First-principles data

HfSi3O8 (P2), +0.75% biaxial strain in the (001) plane / PET-OMat-S (machine-learned potential) / V/N 9 A^3/atom
GeTaVS6, sheet, +1.5% uniaxial strain in its plane, at right angles to a shortest lattice vector / DFT (LDA) (remark: doubtful: the gap is so narrow that the bands may be inverted) / CBM effective mass 2.53 m_0
GaNiAs (F-43m), keeping the NiSiAs lattice / DFT (PBE) / mean density of states in a window of roughly ±0.2 eV centred on EF 0.310 states/eV per atom / average vF 6.990 10⁵ m/s / maximum spin magnetic moment on a single atom 0.000 μ_B
AlGa2GdO6 (R3), uniaxial [0001] strain of +1.5% / DFT (PBEsol) / maximum spin magnetic moment on a single atom 6.780 μ_B / strain-induced change in total energy 1.449 meV per atom / uniaxial stress (tension positive) 3.296 GPa